Calculated properties

NiAlB (Cmcm)
functional: DFT-PBE
formation energy: -0.1 eV/atom

hexagonal HfAuIn (P63/mmc)
functional: DFT (r2SCAN)
formation energy: -0.4 eV/atom

monoclinic MoOsIr (P21/m)
functional: DFT (r2SCAN)
formation energy: -0.2 eV/atom

orthorhombic CaPtSb (Pnma)
functional: r2SCAN+rVV10
formation energy: -1.1 eV/atom

orthorhombic Ce4NiSb4 (Immm)
functional: DFT (r2SCAN)
formation energy: -1.2 eV/atom

orthorhombic W2CoB2 (Immm), no spin
functional: DFT (r2SCAN)
formation energy: -0.4 eV/atom

orthorhombic Cs2PbSn (Cmm2)
functional: DFT (r2SCAN)
formation energy: -0.2 eV/atom

orthorhombic Zr2Ta3B14 (Amm2)
functional: DFT (r2SCAN)
formation energy: -0.6 eV/atom

cubic Fe3GeH (Pm-3m)
functional: DFT (r2SCAN)
formation energy: 0.0 eV/atom

TmIrPtB (P3212)
functional: DFT-PBE
formation energy: -0.9 eV/atom

tetragonal Rb2AgCuF6 (I4/mmm), no spin
functional: DFT (r2SCAN)
formation energy: -2.2 eV/atom

defect chalcopyrite zinc indium telluride
functional: rev-vdW-DF2
formation energy: -0.3 eV/atom